First-principles data

Task: estimate the transition-state theory on RPBE//r2SCAN+rVV10 result for the reaction O-SiH3* + HCOOH → O-SiH2(O2CH)* + H2 (co-reactant's ligand exchange; following O-H* + SiH3(NiPr2) → O-SiH3* + HNiPr2; the grafted Si is bonded to one O of the surface) on α-cristobalite SiO₂(101) at a hydroxyl coverage of 4.9 nm⁻² (one OH per silanol Si) (1.63 nm² cell) (remark: r2SCAN+rVV10 missed its lab check on barriers).
Answer: log10 of the rate constant of crossing the barrier in s⁻¹ (from the adsorbed state, 300 °C) -0.9 and log10 of the rate constant of crossing the barrier in s⁻¹ (from the adsorbed state, 400 °C) 0.9

Q: What does B2GP-PLYP-D3(BJ)//ωB97X-D3(BJ) give for gaseous MnCp(CO)2(NH3) (name: amminedicarbonyl(cyclopentadienyl)manganese) (remark: not checked against measurements; spin-contaminated; an electronic state is unsure)?
A: The anion vertical detachment energy (the anion is in loosely held pieces) is 1.81 eV.

Q: What does DFT-r2SCAN give for an excess Co atom in non-crystalline GeSe (mean over cells' lowest sites) (remark: not checked against measurements; a learned potential made the glass)?
A: The transition level above valence band (+3/+2) is 0.13 eV.

Q: What does transition-state theory on r2SCAN+rVV10 give for one H2O molecule in a-GeSe₂ (at one cell's bottleneck, centred 2.05 Å from the nearest atom of the undisturbed glass, closest contact H to Se 2.26 Å) (remark: not checked against measurements; a learned potential made the glass; a lower path may be missing; uncertain by an order of magnitude or more; a real film may be far more permeable)?
A: The log10 of the permeability in mol/(m s Pa) (that cell's, dilute gas, 200 °C) is -18.0 and the log10 of the permeability in mol/(m s Pa) (that cell's, dilute gas, 400 °C) is -17.0.

Q: What does HSE06 on r2SCAN+rVV10 geometries give for (Ca, Si)-codoped w-GaN with Ca on 8.33% and Si on 8.33% of cation sites ((0001) film at -2% biaxial strain, one quasi-random Ga40Ca4Si4N48 cell, uniform polarization reversal through the layered hexagonal structure)?
A: The calculated band gap (at the transition state) is 2.41 eV.

Q: What does DFT-r2SCAN give for ZnO (P63mc) with Be on 1.39% of the Zn sites (5.9×10²⁰ cm⁻³) (periodic array of neutral dopants, at the undoped r2SCAN lattice, no spin-orbit coupling) (remark: not checked against measurements)?
A: The number of free carriers per dopant in the host's bands is 0.00.

Q: What does r2SCAN+rVV10 give for rock salt GaN with Li on 4.17% of the cation sites and Ta on 4.17% of the cation sites (stress-free, one quasi-random Ga44Li2Ta2N48 cell) (remark: this method missed its lab check)?
A: The energy relative to the wurtzite phase is 736.8 meV per formula unit.

Task: estimate the DD-RSH-CAM result for an interstitial N atom in 1T-HfS₂ (P-3m1).
Answer: distance from the N atom to its nearest neighbour, S (charge +1) 1.60 Å, distance from the N atom to its nearest neighbour, S (charge 0) 1.64 Å and distance from the N atom to its nearest neighbour, S (charge -1) 1.68 Å

Task: estimate the r2SCAN on HSE06 geometries result for Ti on Hf's site in HfO2 (Pca21) (charge -1, spin 1/2, about C1 symmetry, nucleus: Ti with 7 O at 2.03 to 2.39 Å, part of the defect and with the most spin) (remark: the electron may be partly the host's own).
Answer: net spin on the atom (in its Voronoi cell) 0.894 electrons

Task: estimate the HISS result for an O vacancy with added F near the interface of SiO2 on the polar faces of GaN (1.2 Å into the amorphous SiO2 from interface 1, the Ga face, (0001), of GaN against SiO2) (remark: one site in one model; not checked against measurements).
Answer: passivation reaction energy (negative if exothermic) exchanging atoms with F2 molecules (Fermi level at mid-gap of GaN) -4.92 eV and passivation reaction energy (negative if exothermic) from HF, releasing 1/2 H2 (Fermi level at mid-gap of GaN) -1.88 eV

Task: estimate the DFT-r2SCAN result for interstitial H at the Σ3 (111)[1-10] symmetric tilt grain boundary in diamond-cubic Si (charge +1, one solute atom per 1.16 nm²) (remark: not checked against measurements; no finite-size charge correction).
Answer: segregation energy from an interstitial site in bulk Si (negative if bound) (most stable site) -0.08 eV

Task: estimate the r2SCAN with half a core hole result for an O atom (of a hydroxyl; neighbours Ga at 1.84 Å (which has 4 O), Ga at 1.92 Å (5 O); H at 0.993 Å; 0.99 Å from the defect) at interstitial H (charge +1; as a hydroxyl; nearest metals Ga at 2.3 Å, Ga at 2.4 Å, Ga at 2.6 Å, Ga at 3.3 Å and Ga at 3.3 Å) in Ga-Zn-O in the amorphous phase (Ga:Zn at. ratio 2:1) (1 eV broadening, energy scale calibrated to ZnO's measured peak) (remark: such values missed their lab check; a learned potential made the glass).
Answer: onset of the O K-edge absorption (where the cross-section reaches 0.25 Mb) 534.48 eV, centroid of the O K-edge absorption (over 528 to 548 eV) 540.90 eV and peak energy of the O K-edge absorption (the only peak) 541.0 eV